{"formula": "rock salt barium monotelluride", "case": "-3% uniaxial strain along [111]", "lab value": "unstrained BaTe (cubic, Fm-3m): refractive index = 2.44 (at 589 nm, 298 K); unstrained BaTe (rock-salt, Fm-3m): electronic permittivity = 5.66", "xc": "PBEsol", "lowest optical phonon at the zone centre (negative if imaginary) [cm⁻¹]": 94.71, "mean electronic relative permittivity": 6.415, "long-wavelength refractive index (mean over directions)": 2.533}
{"formula": "SbAlPAs", "sg": "P3m1", "xc": "PET-OMAD-S (machine-learned potential)", "lowest optical phonon at the zone centre (negative if imaginary) [cm⁻¹]": 48.93}